First-principles data

Li2SiO3 (Cmc21), (110) surface, 14.0 Å film | WC | electron affinity 1.34 eV
Pd2Se3, neutral Pd-on-Se antisite (3-fold site) in a sheet, 20-atom cell | r2SCAN | electron affinity 4.67 eV
Sb2SSeTe, neutral Se_S (site 2 of 2) in a sheet, cell size N_atoms = 20 | HSE06 | electron affinity 4.47 eV
Mo2STe3 (Pmn2_1, No. 31), nanosheet, number of layers: 1 | rev-vdW-DF2 (remark: doubtful) | electron affinity 3.83 eV
Hf3Ba2O8(1 1 0) surface (C2/m, No. 12), 17.1-Å-thick slab | TM (remark: doubtful: the result may have an error that comes from the set-up or the analysis) | electron affinity 2.98 eV
Cd3MgSSe3(0 1 0) surface (Cm, No. 8), 10.6-Å-thick slab | TASK | electron affinity 3.07 eV
Zn2SeTe (Cm), (010) surface, 4.1 Å film | HISS | electron affinity 2.80 eV
Rb2Te5(1 1 0) surface (C2/m, No. 12), 13.5-Å-thick slab | PBEsol | electron affinity 3.02 eV
ZnAuLaAs2(11-20) surface (P3m1, No. 156), 4.3-Å-thick slab | r2SCAN+SOC | electron affinity 2.87 eV
CdGeN2(1 1 0) surface (I-42d, No. 122), 5.2-Å-thick slab | PBEsol+D3(BJ) | electron affinity 4.43 eV
KCO2H(1 0 0) surface (Cmcm, No. 63), 11.7-Å-thick slab | PBEsol | electron affinity 2.60 eV
In8Te2Se3S3 (Cm, No. 8), nanosheet, number of layers: 1 | r2SCAN+D3(BJ)-ATM (remark: doubtful) | electron affinity 4.09 eV
Y2Se3(0001) surface (R-3c, No. 167), 9.6-Å-thick slab | LDA | electron affinity 4.83 eV
Cu2SnS3 (Fdd2), (010) surface, 11.4 Å film | r2SCAN | electron affinity 4.71 eV
Al3In2N5(1 0 0) surface (C2, No. 5), 10.9-Å-thick slab | r2SCAN+D3(BJ) | electron affinity 3.38 eV
SnCsSbBr6(11-20) surface (P312, No. 149), 7.4-Å-thick slab | HSE06 | electron affinity 3.20 eV